Calculated properties

r2SCAN and r2SCAN+rVV10 predicts that β-CuI (P6_3mc) has a refractive indices for light polarised (across c) of 2.373 and a refractive indices for light polarised (along c) of 2.403. In the lab, CuI (F-43m) shows a refractive index of 2.346 (at 589 nm, 298 K). In the lab, CuI (phase not stated) shows a refractive index of 2.346 (at 589 nm, cubic form).
r2SCAN+rVV10 predicts that monoclinic SiAs (C2/m) has a rms displacement at 298 K (Si, a) of 0.112 Å, a rms displacement at 298 K (Si, b) of 0.086 Å, a rms displacement at 298 K (Si, c) of 0.104 Å, a rms displacement at 298 K (As, a) of 0.112 Å, a rms displacement at 298 K (As, b) of 0.089 Å and a rms displacement at 298 K (As, c) of 0.104 Å.